According to ωB97M-V/SMD//B3LYP-D4 with 12 explicit outer waters, aqueous [InCl(OH)(H2O)4]⁺ (octahedral, singlet) has a total IAO charge on the outer water molecules of 0.37 e.

According to ωB97M-V/SMD//B3LYP-D4 with 12 explicit outer waters, aqueous [Pb(NH2OH)2(H2O)4]²⁺ (octahedral, singlet, ligand bound by 1 O on N and 1 amine N, protonated at O on N and amine N; ligand, in any protonation state: hydroxylamine) has a total IAO charge on the outer water molecules of 0.26 e.

At the ωB97M-V/SMD//B3LYP-D4 with 12 explicit outer waters level, the aqueous [MoO2(C9H6NO)(OH)(H2O)] complex (octahedral, singlet, ligand bound by 1 phenolic O and 1 ring N; ligand, in any protonation state: 8-hydroxyquinolinate) shows a total IAO charge on the outer water molecules of 0.12 e.

According to ωB97M-V/SMD//B3LYP-D4 with 12 explicit outer waters, [LaF6(H2O)]³⁻(aq) (capped trigonal prismatic, singlet) has a total IAO charge on the outer water molecules of -0.71 e.

According to ωB97M-V/SMD//B3LYP-D4 with 12 explicit outer waters, the aqueous [Cu(CHO2)(H2O)3] complex (tetrahedral, singlet, ligand bound by 1 carboxyl O; ligand, in any protonation state: formate) has a total IAO charge on the outer water molecules of 0.00 e.

According to ωB97M-V/SMD//B3LYP-D4 with 12 explicit outer waters, aqueous [Sn(NH3)(OH)(H2O)2]⁺ (seesaw, singlet) has a total IAO charge on the outer water molecules of 0.16 e.

According to ωB97M-V/SMD//B3LYP-D4 with 12 explicit outer waters, FeF4(H2O)2⁻ (aq) (octahedral, sextet) has a total IAO charge on the outer water molecules of -0.06 e.

According to ωB97M-V/SMD//B3LYP-D4 with 12 explicit outer waters, the aqueous [CeCl2(H2O)6]²⁺ ion (square antiprismatic, singlet) has a total IAO charge on the outer water molecules of 0.74 e.

At the ωB97M-V/SMD//B3LYP-D4 with 12 explicit outer waters level, WF7⁻ (aq) (capped octahedral, singlet) shows a total IAO charge on the outer water molecules of -0.10 e.

At the ωB97M-V/SMD//B3LYP-D4 with 12 explicit outer waters level, [Cu(C2H5O7P2)(OH)(H2O)2]2- (solvent: water) (square pyramidal, doublet, ligand bound by 2 phosphoryl O, protonated at alcohol O and phosphoryl O; ligand, in any protonation state: 1-hydroxyethane-1,1-diphosphonate) shows a total IAO charge on the outer water molecules of -0.56 e.

At the ωB97M-V/SMD//B3LYP-D4 with 12 explicit outer waters level, [Ru(NH2OH)(H2O)5]³⁺(aq) (octahedral, doublet, ligand bound by 1 amine N, protonated at O on N; ligand, in any protonation state: hydroxylamine) shows a total IAO charge on the outer water molecules of 0.91 e.

At the ωB97M-V/SMD//B3LYP-D4 with 12 explicit outer waters level, the aqueous species Mg(H3SiO4)(H2O)5⁺ (octahedral, singlet, ligand bound by 1 O, protonated at O ×3; ligand, in any protonation state: silicate) shows a total IAO charge on the outer water molecules of 0.34 e.

According to ωB97M-V/SMD//B3LYP-D4 with 12 explicit outer waters, [Fe(CN)5(H2O)]2- (solvent: water) (octahedral, doublet, ligand bound by 5 C; ligand, in any protonation state: cyanide) has a total IAO charge on the outer water molecules of -0.20 e.

According to ωB97M-V/SMD//B3LYP-D4 with 12 explicit outer waters, aqueous [Zn(C6H4N3)(H2O)5]⁺ (octahedral, singlet, ligand bound by 1 ring N; ligand, in any protonation state: benzotriazole) has a total IAO charge on the outer water molecules of 0.27 e.

At the ωB97M-V/SMD//B3LYP-D4 with 12 explicit outer waters level, the aqueous species Pd(C2H3O2)(H2O)3⁺ (square planar, singlet, ligand bound by 1 carboxyl O; ligand, in any protonation state: acetate) shows a total IAO charge on the outer water molecules of 0.37 e.

At the ωB97M-V/SMD//B3LYP-D4 with 12 explicit outer waters level, [Fe(C2H3N3)(H2O)5]³⁺(aq) (octahedral, sextet, ligand bound by 1 ring N, protonated at ring N; ligand, in any protonation state: 1,2,4-triazole) shows a total IAO charge on the outer water molecules of 0.84 e.

According to ωB97M-V/SMD//B3LYP-D4 with 12 explicit outer waters, aqueous [Hg(C2H7NO)(H2O)3]²⁺ (roughly trigonal bipyramidal, singlet, ligand bound by 1 alcohol OH and 1 amine N, protonated at coordinated alcohol O; ligand, in any protonation state: ethanolamine) has a total IAO charge on the outer water molecules of 0.48 e.

According to ωB97M-V/SMD//B3LYP-D4 with 12 explicit outer waters, the aqueous [VO(C2H3O2)(OH)2(H2O)] complex (octahedral, singlet, ligand bound by 2 carboxyl O; ligand, in any protonation state: acetate) has a total IAO charge on the outer water molecules of 0.08 e.

At the ωB97M-V/SMD//B3LYP-D4 with 12 explicit outer waters level, aqueous [Fe(C2O4)(H2O)4] (octahedral, quintet, ligand bound by 2 carboxyl O; ligand, in any protonation state: oxalate) shows a total IAO charge on the outer water molecules of 0.10 e.

At the ωB97M-V/SMD//B3LYP-D4 with 12 explicit outer waters level, the aqueous species Ni(NO2)(H2O)4⁺ (octahedral, triplet, ligand bound by 2 O; ligand, in any protonation state: nitrite) shows a total IAO charge on the outer water molecules of 0.38 e.

At the ωB97M-V/SMD//B3LYP-D4 with 12 explicit outer waters level, the aqueous [Sn(C2O4)(H2O)2] complex (seesaw, singlet, ligand bound by 2 carboxyl O; ligand, in any protonation state: oxalate) shows a total IAO charge on the outer water molecules of 0.07 e.